Simulation summary

Ga2In3P2As3 (C2, #5)
functional: DFT (PBEsol)
volume: 24.7 Å^3/atom